At the r2SCAN+rVV10 level, tetragonal (P42/nmc) ZrO2 with Si on 12.5% of the cation sites, with the dopants filling adjacent cation planes in turn, normal to the polar phase's b axis (stress-free, Zr28Si4O64 cell) shows a mean Z* of Si of 3.94 e, a mean Z* of Zr of 5.39 e and a mean Z* of O of -2.60 e.
At the r2SCAN+rVV10 level, tetragonal HfO$_2$ in P42/nmc with Si at 3.12% of the cation sites and uncompensated O vacancies at 1.56% of the O sites (cell and ions relaxed to zero stress, single Hf$_{31}$SiO$_{63}$ SQS cell) (remark: the cell is held, and may deform if free) shows a mean Z* of Si of 3.76 e, a mean Z* of Hf of 5.20 e and a mean Z* of O of -2.62 e.